First-principles data

* Si: silicon with 1 C, 2 O and 2 H added, structure fb5de0: PBEsol E_rel (start = 0) -6.72 eV